Task: estimate the SevenNet-0 (machine-learned potential) result for Pt$_{3}$Mo (P6$_{3}$/mmc, No. 194).
Answer: highest Γ-point phonon frequency of the simulation cell 143.3 1/cm

Q: What does Stillinger-Weber (force field) give for Zn$_{2}$HgSeTe$_{2}$ (P2, No. 3) (remark: doubtful: it relaxed to a cell whose proportions differ from the given one's by over 8%)?
A: The highest Γ-point phonon frequency of the simulation cell is 270.8 1/cm.

Q: What does MACE-MPA-0 (machine-learned potential) give for Tl2HSeBr (P21/m) (remark: doubtful: it relaxed to a cell whose proportions differ from the given one's by over 8%)?
A: The highest Γ-point phonon frequency of the simulation cell is 2095 1/cm.

Q: What does r²SCAN give for Au$_{3}$PtMg$_{4}$Sb$_{4}$ (P-43m, No. 215)?
A: The highest Γ-point phonon frequency of the simulation cell is 245.9 1/cm and the mixing enthalpy with respect to F-43m MgPtSb and F-43m MgAuSb is -28.09 meV/atom.

Q: What does PBEsol give for MnFrBr$_{2}$Cl (Cmcm, No. 63) (remark: not the ground state)?
A: The highest Γ-point phonon frequency of the simulation cell is 258.0 1/cm, the maximum atom-resolved spin moment is 4.401 μ_B and the mixing enthalpy with respect to P63/mmc FrMnCl$_{3}$ and P63/mmc FrMnBr$_{3}$ is 2.112 meV/atom.

Task: estimate the LDA result for HgCdSe$_{2}$ (Cm, No. 8).
Answer: highest Γ-point phonon frequency of the simulation cell 202.4 1/cm

Q: What does MACE-MPA-0 (machine-learned potential) give for WMnB$_{4}$ (Immm, No. 71)?
A: The highest Γ-point phonon frequency of the simulation cell is 888.7 1/cm.

Q: What does MACE-MPA-0 (machine-learned potential) give for NbCrBa$_{2}$S$_{4}$O$_{2}$ (I4/mmm, No. 139) (remark: not the ground state)?
A: The highest Γ-point phonon frequency of the simulation cell is 649.4 1/cm.